Calculated properties

At the PET-MAD-S 1.6 (machine-learned potential) level, tetragonal Sr2Ca2Bi2S [I4/mmm] shows a bulk modulus of 35 GPa. At the GAM level, TaTiMo4 [P-3m1] shows a formation energy of -0.08 eV per atom.